First-principles data

We ran r2SCAN meta-GGA on monoclinic Pd₂Y₃La₂ in C2/m and found that its K0 is 48 GPa.
When orthorhombic Ni₁₂MgB₅ in Immm is calculated with r2SCAN meta-GGA, the ΔEf is -0.20 eV atom⁻¹.
When monoclinic Pd₈V₂Hf in C2/m is calculated with r2SCAN meta-GGA, the ΔEf is -0.45 eV atom⁻¹.
When L12 HgTi₃ is calculated with r2SCAN meta-GGA, the magnetic moment per atom is 1.03 Bohr magnetons per atom.
When tetragonal Al₂BaSi₂ in I4/mmm is calculated with r2SCAN meta-GGA, the wavelength of the dip in reflectivity is 580 nm and the reflectance R(λ_dip) is 54 %.
When hexagonal Ru₁₂Sc₂P₇ in P-6 is calculated with r2SCAN meta-GGA, the interband part of Im ε(ω) at a photon energy of 3 eV is 18 and the interband part of Im ε(ω) at a photon energy of 5 eV is 12.
When hexagonal AlZnCr₄C₂ in P-6m2 is calculated with r2SCAN meta-GGA, the modulus of the aluminum nuclear quadrupole coupling e²Qq/h is 11.8 MHz, the highest pure quadrupole resonance frequency of aluminum is 3.53 MHz, the electric field gradient Vzz at C is 0.53 ×10²¹ V/m² and the asymmetry parameter of the electric field gradient at C is 0.26.
When SrZrV2O8 in P-3m1 is calculated with r2SCAN meta-GGA, the 4d orbital population per Zr atom (occupied states) is 1.7, the normalized first moment of the occupied Zr 4d projected density of states about the VBM is -3.23 eV, the 3d orbital population per V atom (occupied states) is 2.9, the normalized first moment of the occupied V 3d projected density of states about the VBM is -2.97 eV, the 2p orbital population per O atom (occupied states) is 4.9 and the normalized first moment of the occupied O 2p projected density of states about the VBM is -1.95 eV.
We ran r2SCAN+rVV10 on CrAt3 in R-3 and found that its NN Cr–At separation is 2.83 Å.
When monoclinic Zn₃AsAt₃ in Pm is calculated with r2SCAN+rVV10, the me* at 10° from a is 0.13 m0 and the me* perpendicular to that axis is 0.11 m0.
When orthorhombic NiTbSi₂ in Cmcm is calculated with r2SCAN meta-GGA, the NN Ni–Si separation is 2.25 Å and the NN Tb–Si separation is 3.02 Å.
When trigonal Pu₂ZnBa₃O₉ in P-3m1 is calculated with r2SCAN shifted to the HSE06 gap, the refractive index n (λ → ∞) is 2.13, the electronic dielectric constant is 4.56, the n at 589 nm is 2.21, the double refraction at long wavelengths is 0.032, the birefringence at 589 nm is 0.038 and the Abbe value is 19.
We ran r2SCAN meta-GGA on rhombohedral Mo₃VZr₂ in R-3m and found that its zirconium 4d density of states at the Fermi energy per eV per zirconium atom is 0.56, its vanadium 3d density of states at the Fermi energy per eV per vanadium atom is 1.27 and its molybdenum 4d density of states at the Fermi energy per eV per molybdenum atom is 0.38.
When K2CoCl2F4 in C2/m is calculated with HSE06 hybrid DFT, the max abs(m) in Co atomic spheres is 1.05 μ_B.
When tetragonal AuPd₃Ca₄ in P4/mmm is calculated with r2SCAN meta-GGA, the average interband ε₂ between 800 and 2500 nm is 37.
We ran r2SCAN meta-GGA on monoclinic Gd₄O₇BCl in P2₁/c and found that its max. atomic-sphere spin moment ms is 6.86 μ_B and its altermagnetic stabilisation energy, min E_other − min EAM is -0.7 meV per magnetic atom.
We ran r2SCAN meta-GGA on hexagonal ordered ScTe₀.₅S₀.₅ in P6₃/mmc and found that its calculated band gap is 0.00 eV.
We ran r2SCAN meta-GGA on orthorhombic Pt₅LaSi₂ in Immm and found that its cell volume per atom is 17.1 Å³/atom.
When tetragonal Pt₂PrB₂C in I4/mmm is calculated with r2SCAN meta-GGA, the ⟨q_Bader⟩(Pr) is 1.80 e, the ⟨q_Bader⟩(Pt) is -0.63 e, the ⟨q_Bader⟩(B) is 0.96 e and the ⟨q_Bader⟩(C) is -2.47 e.
When rhombohedral In₂Mg₁₅Ca₂ in R-3m is calculated with r2SCAN meta-GGA, the cell volume per atom is 24.7 Å³/atom.
When monoclinic NiAg₃Br₂F₆ in C2/m is calculated with HSE06 hybrid DFT, the calculated direct band gap is 0.88 eV.
When Pd3Pt4Sb in I4/mmm is calculated with r2SCAN meta-GGA, the K0 is 210 GPa.
When triclinic InPO₄·H₂O in P-1 is calculated with GW (G0W0 from r2SCAN), the calculated direct band gap is 7.02 eV, the Z factor at the valence band edge is 0.80, the quasiparticle weight at the conduction band minimum is 0.86, the calculated SOC-corrected band gap is 6.87 eV and the calculated minimum direct band gap with spin-orbit coupling is 7.02 eV.
We ran HSE06 hybrid DFT on CsRbCu2F8 in I-4 and found that its calculated band gap is 3.93 eV.